First-principles data

compound & symmetry & system & theory & remark & result & experiment \\
\hline
Se5S & P1 & +1% uniaxial strain along [001] & r2SCAN+D3(BJ) & doubtful & a-axis lattice constant 4.269 Å & - \\
tetragonal LaOF & P4/nmm & - & DFT-PBEsol & - & a-axis lattice constant 4.037 Å; c-axis length 5.773 Å; ρ 6.138 g/cm^3; ⟨dNN⟩ 2.449 Å; min. NN distance for La 2.373 Å & a = 4.091, c = 5.837 Å (tetragonal, powder, phase in 20% SrO/LaF3 catalyst, XRD); LaOF (CaF2 type, Fm-3m): density = 6 g/cm³ (X-ray density from lattice constants, X-ray diffraction) \\